Calculated properties

perovskite SrHfO3 with 1 Ga for Hf and 1 Nb for Hf in 8 formula units, lowest arrangement found, stress-free, space group P-1, pseudocubic axes a ≤ b ≤ c; PBEsol (remark: not checked against measurements); unit cell parameter a: 4.036 Å; length of lattice vector b: 4.039 Å; lattice parameter c: 4.046 Å; volume per formula unit: 65.95 Å^3; average inter-octahedral bond angle at the shared anions: 158.8 °; greatest deviation of any interaxial angle from 90°: 0.2 °
beta-Si₃N₄ (P6₃/m, no. 176), point defect Re_{Si}; r2SCAN (remark: the spin is unsure); local magnetic moment on the Re atom in charge state +2, within its PAW sphere: 0.73 μB; local magnetic moment on the Re atom in charge state +1, within its PAW sphere: 1.45 μB; local magnetic moment on the Re atom in charge state 0, within its PAW sphere: 0.77 μB; local magnetic moment on the Re atom in charge state -4, within its PAW sphere: 0.57 μB
wurtzite GaN (P6₃mc, no. 186), point defect V_{Ga}, net spin 1 μB at charge -2 and 0 μB at charge -3; HSE06; total mass-weighted distortion ΔQ (-2/-3): 1.63 amu^½ Å; maximum atomic displacement between charge states -2 and -3: 0.10 Å
gas-phase electron-impact dissociative ionization GeH₂(AsH₃) + e⁻ → H⁺ + GeH(AsH₃) + 2e⁻; CCSD(T)//ωB97X-D3(BJ) (remark: not checked against measurements); thermochemical threshold at 0 K: 16.56 eV
MoO₂ adsorbed on the Mo(110) surface precovered with 7.1 × 10^14 C atoms/cm², 1.12 nm² cell; rev-vdW-DF2 (remark: the surface itself rearranges; the layer rearranges into a higher form than its reference, and a lower one may exist; the layer has a lower arrangement that the search missed; the search may have missed a lower arrangement of the layer; may include a further rebuilding of the surface); net charge of the adsorbed species by Bader analysis: -0.64 e; change in work function due to adsorption: 0.14 eV; upper end of the adsorbate's harmonic vibrational spectrum: 615 cm-1
4H-SiC/SiO₂ heterostructure formed on the polar faces (model no. 4), C atom (bonded to 3 C at 1.63 to 1.64 Å and 1 Cl at 1.79 Å; bonded to the added Cl; 0.9 Å into the 4H-SiC from the interface at the Si face (0001) of 4H-SiC) at a C dangling bond (backed by three C, a C on a Si site of the top layer) with added Cl (charge 0; at the interface at the Si face (0001) of 4H-SiC) in a stack; HSE06 ΔSCF (remark: atoms' shifts narrowly missed their lab check; one small model of the interface); C 1s XPS chemical shift from the mean binding energy in the defect-free 4H-SiC interior: 4.13 eV
an isolated pair of neutral Ni and Pb atoms, lowest electronic state found, positive if the Pb end is positive; scalar-relativistic r²SCAN; dipole at 0.35 Å internuclear separation: -2.49 D; dipole at 0.4 Å internuclear separation: -1.80 D; dipole at 0.45 Å internuclear separation: -2.65 D; dipole at 0.5 Å internuclear separation: -3.16 D; dipole at 0.6 Å internuclear separation: -1.77 D; dipole at 0.7 Å internuclear separation: -0.40 D
thermal ALD of ruthenium on the (0001) face of ruthenium by successive exposures to [Ru(η⁴-C(CH2)3)(CO)₃], O₃ and H₂, doses: 10 Pa for 2 s then 100 Pa for 10 s then 100 Pa for 10 s, with 5 s purges, tmm: trimethylenemethane; a mean-field microkinetic model on RPBE//rev-vdW-DF2 (worse than guessing on published processes) (remark: this model missed its lab check; the model has no sink for the precursor's carbon, so any that stays limits growth; no sign that the precursor is stable); upper edge of the ALD window within the scanned range of 50 to 400 °C: 350 °C
NiCl₂* + SiCl₃* -> NiCl* + SiCl₄* on Si-terminated NiSi₂ (111); rev-vdW-DF2 (remark: this method puts whole depositions too far uphill); ΔE_rxn (species adsorbed separately): 0.17 eV
adsorbed O atom on suspended monolayer GeS with the puckered, black-phosphorus-like structure; rev-vdW-DF2 (remark: the same atoms are lower as another defect; an unsure charge correction; such values missed their lab check); (0/+2) charge transition level above the VBM: -0.58 eV; (0/+2) charge transition level below the CBM: 2.23 eV; ε(+2/0) − E_vac: -5.73 eV; (-2/0) charge transition level above the VBM: 1.44 eV; (-2/0) charge transition level below the CBM: 0.21 eV; ε(0/-2) − E_vac: -3.72 eV
amorphous In-Ga-Zn-O (In:Ga:Zn = 2:1:1), Ga atom (bonded to 5 O; 2.47 Å from the defect) at interstitial H (charge -1; as a hydroxyl; nearest metals Ga at 2.5 Å, Ga at 2.6 Å, In at 2.7 Å, In at 2.7 Å and In at 2.8 Å); r2SCAN (remark: such values missed their lab check; a learned potential made the glass; metals trap two of the electrons, and in HSE06 such forms are almost never as stable as charge +1; includes a lasting rearrangement of the glass); ⁷¹Ga C_Q: 19.6 MHz; EFG asymmetry parameter η: 0.18
amorphous In-Ga-Zn-O (In:Ga:Zn = 1:1:2), O atom (bonded to 2 Ga and 1 Zn; 2.99 Å from the defect) at an O vacancy holding one H (charge +1; as H on metal; the missing O was bonded to 2 Ga and 1 Zn; nearest metals Ga at 1.8 Å, Ga at 2.1 Å, Ga at 3.2 Å, Zn at 3.4 Å and Zn at 3.4 Å); HSE06 on r²SCAN geometries (remark: such values missed their lab check; a learned potential made the glass; includes a lasting rearrangement of the glass); electric quadrupole coupling constant C_Q of the O-17 nucleus: 5.20 MHz
gaseous CO(OH)2, name: carbonic acid; r²SCAN-D4//ωB97X-D3(BJ) (remark: this method's mean absolute error is over its lab check's limit); ionisation energy (vertical): 11.30 eV
vacancy-compensated Ba-doped Pca2₁ ZrO₂, Ba on 3.12% of cation sites and vacancies on 1.56% of O sites, (001) film at 0% biaxial strain, one quasi-random Zr31BaO63 cell, uniform polarization reversal with the polar and spacer layers swapping roles; r²SCAN+rVV10; average relative displacement of anions and cations on polarization reversal: 0.536 Å; path-averaged effective charge of an anion: -1.97 e
β-Ga₂O₃ (C2/m, no. 12), Ti_{Ga}-V_{Ga} complex, charge 0, spin 1, on the Ga site with 4 O at a mean 1.84 Å and the Ga site with 4 O at a mean 1.84 Å, about C2h symmetry, nucleus: Ga with 6 O at 1.92 to 2.08 Å, 1.98 Å from the atom with the most spin, mean of 4 alike; HSE06 (remark: the isotropic part lacks core polarization); ⁶⁹Ga isotropic hyperfine coupling: -42.7 MHz; anisotropic part (A∥ − a_iso)/2 of the ⁶⁹Ga hyperfine interaction: -0.24 MHz
initially bare Rh(100), after adsorbing 20.9 O per nm², 1.15 nm² cell; r²SCAN+rVV10 (remark: a rebuilt layer, which a real surface needn't reach; from a provisional projection; its electronic state is in doubt; r2SCAN+rVV10's magnetism here may be an artefact; this coverage is unstable against its neighbours, or a lower structure was missed); back-bond strength as mean ICOHP before modification, Rh–Rh bonds that stay intact at surface Rh bonding to 1 added O: -1.18 eV; final-state average ICOHP of the unbroken back bonds to Rh of surface Rh atoms having 1 added O neighbours: -1.22 eV
Ni₂Si (Pnma, no. 62), point defect Ge_{Si}; PBEsol (remark: not checked against measurements); relative formation energy of Ge (most stable site = 0) under extreme Ni-rich conditions, at which a native defect forms at no energy cost: 0.00 eV; relative formation energy of Ge (most stable site = 0) under extreme Si-rich conditions, at which a native defect forms at no energy cost: 0.00 eV; relative formation energy of Ge (most stable site = 0) at chemical potentials midway between the two limits: 0.00 eV
gaseous WCp2H2⁺, doublet, cation of: bis(cyclopentadienyl)dihydridotungsten; ωB97X-D3(BJ); Hirshfeld charge on W: 0.37 e; Hirshfeld fragment charge of each Cp: 0.36 e; stockholder (Hirshfeld) charge on each H atom attached solely to the central W: -0.04 e; Hirshfeld ρ_s(W): 0.80; Hirshfeld spin population on each cyclopentadienyl ligand: 0.09; Hirshfeld spin population ρ_spin of each single-atom H substituent on the central W: 0.01
non-crystalline InGaZnO₄, O atom (of a hydroxyl; neighbours In at 2.10 Å (which has 5 O), Ga at 2.22 Å (5 O), In at 2.28 Å (7 O); H at 1.011 Å; 1.01 Å from the defect) at interstitial H (charge -1; as a hydroxyl; nearest metals In at 2.4 Å, Zn at 2.5 Å, Ga at 2.6 Å, Zn at 2.9 Å and In at 3.0 Å); r2SCAN (remark: not checked against measurements; a learned potential made the glass; the structure isn't a minimum in HSE06; it may ionize in a larger cell; metals trap two of the electrons, and in HSE06 such forms are almost never as stable as charge +1; without the cell's charged background, about 0.2 eV higher per unit of positive charge; with the core hole its sign may differ); initial-state contribution to the O 1s binding energy shift from the average over O atoms in the defect-free film: 0.28 eV; initial-state O 1s core-level shift (CLS) from the same atom's binding energy in the pristine structure: 0.80 eV
a-InGaO (In:Ga = 1:1), In atom (neighbours O at 2.09, 2.10, 2.13 and 2.29 Å; nearest metal Ga at 3.10 Å; 1.94 Å from the defect) with the most spin in its sphere at an O vacancy (charge +1; the missing O was bonded to 1 In and 2 Ga; nearest metals Ga at 1.7 Å, In at 1.9 Å, Ga at 2.5 Å, Ga at 3.3 Å and In at 3.4 Å); LAK on r²SCAN geometries (remark: not checked against measurements; a learned potential made the glass; the isotropic part lacks core polarization; this form is never the stable one in HSE06); ¹¹⁵In Fermi contact hyperfine coupling: 2010 MHz; smallest-magnitude eigenvalue of the In-115 hyperfine matrix: 1918 MHz; ¹¹⁵In hyperfine interaction along the principal axis of second-strongest coupling: 1919 MHz; ¹¹⁵In hyperfine interaction along the principal axis of strongest coupling: 2192 MHz
a-InZnO (In:Zn = 1:2), Zn atom (with a share of the trapped electrons; neighbours O at 1.93, 1.98 and 2.01 Å; nearest metal In at 2.77 Å; 2.1 Å from the defect) at an O vacancy (charge 0; the missing O was bonded to 3 In and 1 Zn; nearest metals In at 1.2 Å, Zn at 2.1 Å, In at 2.3 Å, In at 3.1 Å and In at 3.2 Å); r2SCAN (remark: such values missed their lab check; a learned potential made the glass; the structure isn't a minimum in HSE06); ⁶⁷Zn quadrupolar coupling constant C_Q: 18.4 MHz; EFG asymmetry parameter η: 0.19
gas-phase reaction Rh(iPr-amd)(CO)2 + H2 → RhH(CO)2 + HiPr-amd, iPr-amd: N,N'-diisopropylacetamidinato; transition-state theory on CCSD(T)//PBE0-D3(BJ) (remark: not checked against measurements; the saddle lies below the separated products; oxidative addition wasn't searched); log10(k′/s⁻¹), with k′ the pseudo-first-order rate constant at 100 Pa co-reactant and 200 °C: -6.4; log10(k′/s⁻¹), with k′ the pseudo-first-order rate constant at 100 Pa co-reactant and 300 °C: -4.6; log10(k′/s⁻¹), with k′ the pseudo-first-order rate constant at 100 Pa co-reactant and 400 °C: -3.4
oxygen vacancy in amorphous mixed Ga–Zn oxide, metal ratio Ga:Zn = 1:2, mean over O sites bonded to 1 Ga + 3 Zn; r2SCAN (remark: a learned potential made the glass; not checked against measurements); relative energy with respect to the average oxygen site, charge +2: 0.03 eV
ZrO₂:Ge (Pca2₁, Ge on 6.25% of cation sites), (111) film at +2% biaxial strain, one quasi-random Zr30Ge2O64 cell; PBEsol (remark: not checked against measurements; the polar phase is strongly distorted); a lattice parameter: 5.329 Å; unit-cell dimension along the b axis: 5.064 Å; lattice constant c: 5.076 Å
W(110) (clean surface), reaction Ru(tmm)(CO)3 → Ru(tmm)(CO)2* + CO* (Ru(tmm)(CO)3 = tricarbonyl(trimethylenemethane)ruthenium) at a full inhibitor layer of pyridine (bound by pyridine → C5H4N* + ½ H2; 4.7 per nm²), less one molecule per cell,, 1.48 nm² cell, gas at 10 Pa; transition-state theory on optB88-vdW//r²SCAN+rVV10 (remark: not checked against measurements; from a constrained structure, not a true saddle; the final products' energy is unknown; with estimated vibrations); log10 of the net rate per site in s⁻¹ at 150 °C, ignoring competing reactions: -18.3; log10 of the net rate per site in s⁻¹ at 250 °C, ignoring competing reactions: -15.4; log10 of the net rate per site in s⁻¹ at 350 °C, ignoring competing reactions: -13.4
gas-phase reaction Ge(NMe2)3(OiPr) → Ge(NMe2)3 + OiPr; ωB97M-V//PBE0-D3(BJ) (remark: not checked against measurements); ΔH_diss(298 K) of the bond: 383.8 kJ/mol; reaction free energy at 298 K and 1 bar: 326 kJ/mol; reaction free energy at 500 K and 1 bar: 284 kJ/mol; reaction free energy at 700 K and 1 bar: 242 kJ/mol
gas-phase ion-pair dissociation e⁻ + GeOCl₂ → GeCl₂⁺ + O⁻ + e⁻; r²SCAN-D4//ωB97X-D3(BJ) (remark: not checked against measurements); thermochemical threshold at 0 K: 11.94 eV
α-quartz GeO₂, point defect Zr_{Ge}; r²SCAN with HSE06 band edges + a polaron self-interaction correction (remark: less sure for a partly filled d or f shell; the host's gap may be too narrow); (0/+1) charge transition level above the VBM: 1.10 eV; donor ionization energy (0/+1): 4.38 eV
tetragonal SrTiO3 (I4/mcm), vacancy of O next to a vacancy of Ti, charge -1, spin 1/2, on the O site with 4 Sr and 2 Ti at a mean 2.49 Å, about C1 symmetry; HSE06 (remark: this charge is never the stable one; some of the distortion may be the host's own); net spin magnetization summed over all O sites: 1.05 electrons; net spin magnetization summed over all Sr sites: -0.01 electrons; net spin magnetization summed over all Ti sites: -0.04 electrons
reaction Ta((CH3)3CN)(N(CH3)2)2* → Ta(N(CH3)2)2* + (CH3)3CN* on N-terminated ε-TaN(10-11); RPBE//rev-vdW-DF2 (remark: this method puts whole depositions too far uphill); ΔE_rxn (species adsorbed separately): -0.13 eV
hydrogenated amorphous carbon (a-C:H) with 36% H (modelled as C96H54), reaction C=C + H2O → C(OH)-CH of one molecule with one C=C bond, at one 1.37 Å bond picked for a low product, with the attacked C bonded to 1 H and 2 C, and the double bond's other C to 3 C at angles of 108° and 127° to the bond; rev-vdW-DF2 on r²SCAN+rVV10 geometries (remark: not checked against measurements; the glass is a bond-switching model); insertion energy of the intact molecule from the gas phase to a site beside the bond in the empty glass: -0.36 eV
gaseous Hf(OiPr)2, name: diisopropoxohafnium; ωB97M-V//ωB97X-D3(BJ); E(cation, optimized) − E(cation, neutral geometry): -0.42 eV